DFT results

crystal  space group  system  method  remark  result
Zn2TiO4  R-3  interstitial H  r2SCAN, against HSE06's band edges  -  donor transition level below the conduction band minimum 1.20 eV; distance of the deepest charge transition level from the closer band edge 1.20 eV; H⁺ interstitial formation energy at the top of the valence band (chemical potential from H2 gas) -2.17 eV
kyanite (Al2SiO5)  P-1  Cl at an interstitial site (Cl_i)  r2SCAN, against HSE06's band edges  -  donor transition level below the conduction band minimum 3.91 eV; acceptor energy level EA measured from the top of the valence band 3.79 eV; distance of the deepest charge transition level from the closer band edge 3.79 eV
W2Se3S  P63/mmc  H at an interstitial site (H_i)  r2SCAN+rVV10, against HSE06's band edges  -  donor transition level below the conduction band minimum 0.44 eV; acceptor energy level EA measured from the top of the valence band 1.42 eV; distance of the deepest charge transition level from the closer band edge 0.44 eV
TlIn(BO3)2  R-3  N-on-O substitution (N_O)  r2SCAN, against HSE06's band edges  -  donor transition level below the conduction band minimum 3.02 eV; acceptor energy level EA measured from the top of the valence band 2.30 eV; distance of the deepest charge transition level from the closer band edge 0.90 eV
InAl2P3  Cmc21  H at an interstitial site (H_i)  r2SCAN+rVV10, against HSE06's band edges  -  donor transition level below the conduction band minimum 1.23 eV; acceptor energy level EA measured from the top of the valence band 1.31 eV; distance of the deepest charge transition level from the closer band edge 1.23 eV; formation energy of H_i⁺ at the VBM 0.74 eV
CaPdO3  Pnma  La on Ca's site  a hydrogen-like model (on r2SCAN's band mass)  a hydrogen-like estimate  donor transition level below the conduction band minimum 0.06 eV; distance of the deepest charge transition level from the closer band edge 0.06 eV
Cu2GaBTe4  I-4  H at an interstitial site (H_i)  r2SCAN+rVV10, against HSE06's band edges  -  donor transition level below the conduction band minimum 1.48 eV; acceptor energy level EA measured from the top of the valence band 0.07 eV; distance of the deepest charge transition level from the closer band edge 0.07 eV; formation energy of H_i⁺ at the VBM 1.53 eV
Ba3SnS  Pnma  H at an interstitial site (H_i)  r2SCAN+rVV10, against HSE06's band edges  -  donor transition level below the conduction band minimum 0.73 eV; acceptor energy level EA measured from the top of the valence band 0.34 eV; distance of the deepest charge transition level from the closer band edge 0.34 eV; formation energy of H_i⁺ at the VBM 0.24 eV
WTeSe  Pnma  H at an interstitial site (H_i)  r2SCAN+rVV10, against HSE06's band edges  -  donor transition level below the conduction band minimum 0.26 eV; acceptor energy level EA measured from the top of the valence band 1.38 eV; distance of the deepest charge transition level from the closer band edge 0.26 eV; formation energy of H_i⁺ at the VBM 0.59 eV
Al2PI2Br  I-42d  Te on I's site  r2SCAN, against HSE06's band edges  -  donor transition level below the conduction band minimum 2.83 eV; acceptor energy level EA measured from the top of the valence band 1.45 eV; distance of the deepest charge transition level from the closer band edge 1.45 eV; defect emission peak energy 1.47 eV; classical barrier for nonradiative carrier capture 1.27 eV
LiIn2AlSb2Te2  P-421m  interstitial H  r2SCAN+rVV10, against HSE06's band edges  -  donor transition level below the conduction band minimum 0.55 eV; acceptor energy level EA measured from the top of the valence band 0.72 eV; distance of the deepest charge transition level from the closer band edge 0.55 eV; formation energy of H_i⁺ at the VBM 1.08 eV
Ga2SeS  R3m  H at an interstitial site (H_i)  r2SCAN+rVV10, against HSE06's band edges  -  donor transition level below the conduction band minimum 1.30 eV; acceptor energy level EA measured from the top of the valence band 0.87 eV; distance of the deepest charge transition level from the closer band edge 0.87 eV; formation energy of H_i⁺ at the VBM 1.03 eV
NiBe16Si16As32  P2  H at an interstitial site (H_i)  r2SCAN, against HSE06's band edges  -  donor transition level below the conduction band minimum 0.75 eV; acceptor energy level EA measured from the top of the valence band 0.72 eV; distance of the deepest charge transition level from the closer band edge 0.48 eV; formation energy of H_i⁺ at the VBM 1.28 eV
MgZn3Se4  I-42m  H at an interstitial site (H_i)  r2SCAN, against HSE06's band edges  -  donor transition level below the conduction band minimum 0.98 eV; distance of the deepest charge transition level from the closer band edge 0.98 eV; acceptor energy level EA measured from the top of the valence band 1.70 eV; formation energy of H_i⁺ at the VBM 0.61 eV
B7AsP6  P3m1  H at an interstitial site (H_i)  r2SCAN, against HSE06's band edges  -  donor transition level below the conduction band minimum 1.03 eV; acceptor energy level EA measured from the top of the valence band 0.39 eV; distance of the deepest charge transition level from the closer band edge 0.39 eV; formation energy of H_i⁺ at the VBM 2.99 eV
BaMg2O3  Immm  Cr-on-Mg substitution (Cr_Mg)  r2SCAN, against HSE06's band edges  -  donor transition level below the conduction band minimum 1.53 eV; energy depth of the deepest Cr-related level 2.02 eV
MgCd3Sb8Si2Br16  P3m1  interstitial H  r2SCAN+rVV10, against HSE06's band edges  -  donor transition level below the conduction band minimum 0.99 eV; formation energy of H_i⁺ at the VBM 1.31 eV
LiAl2AsS2  I-4m2  Ge on As's site  r2SCAN+rVV10, against HSE06's band edges  -  donor transition level below the conduction band minimum 2.24 eV; acceptor energy level EA measured from the top of the valence band 1.27 eV; distance of the deepest charge transition level from the closer band edge 1.27 eV; photon energy at the acceptor emission maximum 1.11 eV; classical barrier for nonradiative carrier capture 0.75 eV
Ba4ZrS6  R-3c  K-on-Ba substitution (K_Ba)  r2SCAN, against HSE06's band edges  -  donor transition level below the conduction band minimum 2.30 eV; acceptor energy level EA measured from the top of the valence band 0.51 eV; distance of the deepest charge transition level from the closer band edge 0.51 eV; photon energy at the acceptor emission maximum 1.74 eV; classical barrier for nonradiative carrier capture 1.24 eV
AgHg2BS4  Pmn21  H at an interstitial site (H_i)  r2SCAN, against HSE06's band edges  -  donor transition level below the conduction band minimum 0.11 eV; distance of the deepest charge transition level from the closer band edge 0.11 eV; acceptor energy level EA measured from the top of the valence band 1.53 eV; formation energy of H_i⁺ at the VBM -0.04 eV
beta-TeO2  Pbca  Sb on Te's site  r2SCAN+rVV10, against HSE06's band edges  relaxed again to a volume 8% smaller than its try's  donor transition level below the conduction band minimum 2.21 eV; dopant acceptor ionisation energy from the valence-band edge 1.22 eV; distance of the deepest charge transition level from the closer band edge 1.22 eV
InAl3Sb4  P-43m  H at an interstitial site (H_i)  r2SCAN, against HSE06's band edges  -  donor transition level below the conduction band minimum 0.90 eV; distance of the deepest charge transition level from the closer band edge 0.60 eV; acceptor energy level EA measured from the top of the valence band 0.60 eV; formation energy of H_i⁺ at the VBM 1.33 eV
Sc2GaAlTe6  Cm  H at an interstitial site (H_i)  r2SCAN, against HSE06's band edges  -  donor transition level below the conduction band minimum 0.50 eV; distance of the deepest charge transition level from the closer band edge 0.40 eV; acceptor energy level EA measured from the top of the valence band 0.40 eV; formation energy of H_i⁺ at the VBM 0.75 eV
As2TeS2  P21/c  interstitial H  r2SCAN+rVV10, against HSE06's band edges  -  donor transition level below the conduction band minimum 0.84 eV; acceptor energy level EA measured from the top of the valence band 1.17 eV; distance of the deepest charge transition level from the closer band edge 0.84 eV; formation energy of H_i⁺ at the VBM 0.36 eV
Be4PoTe3  I-42m  H at an interstitial site (H_i)  r2SCAN+rVV10, against HSE06's band edges  -  donor transition level below the conduction band minimum 1.67 eV; acceptor energy level EA measured from the top of the valence band 0.65 eV; distance of the deepest charge transition level from the closer band edge 0.65 eV; formation energy of H_i⁺ at the VBM 1.55 eV
ZnGa2S4  Pnma  P on S's site  r2SCAN, against HSE06's band edges  -  donor transition level below the conduction band minimum 2.18 eV; dopant acceptor ionisation energy from the valence-band edge 2.02 eV; distance of the deepest charge transition level from the closer band edge 0.80 eV
Ga2TeSe  R3m  H at an interstitial site (H_i)  r2SCAN+rVV10, against HSE06's band edges  -  donor transition level below the conduction band minimum 0.83 eV; acceptor energy level EA measured from the top of the valence band 0.39 eV; distance of the deepest charge transition level from the closer band edge 0.39 eV; formation energy of H_i⁺ at the VBM 1.30 eV
Ga3Al5O12  R3c  K at an interstitial site (K_i)  r2SCAN, against HSE06's band edges  -  donor transition level below the conduction band minimum 0.91 eV; distance of the deepest charge transition level from the closer band edge 0.91 eV
YCu2ScTe2Se2  R3m  H at an interstitial site (H_i)  r2SCAN, against HSE06's band edges  -  donor transition level below the conduction band minimum 1.16 eV; distance of the deepest charge transition level from the closer band edge 0.18 eV; acceptor energy level EA measured from the top of the valence band 0.18 eV; formation energy of H_i⁺ at the VBM 1.56 eV
Y3SbO6  I213  Ca-on-Y substitution (Ca_Y)  r2SCAN, against HSE06's band edges  -  donor transition level below the conduction band minimum 2.00 eV; acceptor energy level EA measured from the top of the valence band 1.52 eV; distance of the deepest charge transition level from the closer band edge 1.52 eV
Al2Si2O7  C2/c  F at an interstitial site (F_i)  r2SCAN, against HSE06's band edges  -  donor transition level below the conduction band minimum 5.74 eV; acceptor energy level EA measured from the top of the valence band 1.93 eV; distance of the deepest charge transition level from the closer band edge 1.93 eV
alpha-quartz silica  -  Cu at an interstitial site (Cu_i)  r2SCAN, against HSE06's band edges  -  donor transition level below the conduction band minimum 1.74 eV; acceptor energy level EA measured from the top of the valence band 6.04 eV; distance of the deepest charge transition level from the closer band edge 1.74 eV